First-principles data

potassium trisulfide (space group Cmc2_1), (010) face, top layer K, then K and 2 S by r2SCAN+rVV10 -> surface energy 0.40 J/m²
niobium rhodium germanide NbRhGe (space group F-43m), V_Ge, in the growth limit that most favours this defect by r2SCAN with HSE06 band edges (remark: further charges may be stable) -> formation energy with Fermi level at valence band top (charge +2) 2.10 eV, formation energy with Fermi level at valence band top (charge +1) 2.79 eV, formation energy with Fermi level at valence band top (charge 0) 3.62 eV
NiGeO3 (space group Pmma), (201) face, top layer O, then O and O, from the bulk band edges by HSE06 -> electron affinity 4.79 eV
barium strontium titanium selenide BaSrTiSe4 (space group P2_1/m), (010) face, top layer Se, then BaSrTiSe2, from the bulk band edges by HSE06 -> ionization potential 6.22 eV
NbSiSb (space group P4/nmm), (001) face, top layer Sb, then Nb by r2SCAN -> tensile surface stress averaged over directions 2.4 N/m
C9H9ClCuN5 (space group P-1), (011) face, top layer H, then H and CH by r2SCAN+rVV10 -> surface energy 0.13 J/m²
GaLa3OS5 (space group Pnma), (001) face, top layer S, then GaS, from the bulk band edges by r2SCAN -> electron affinity 4.83 eV
strontium titanium nitride Sr5Ti2N6 (space group C2/c), Co_Ti, in the growth limit that most favours this defect by r2SCAN with HSE06 band edges (remark: further charges may be stable) -> formation energy with Fermi level in mid gap 1.05 eV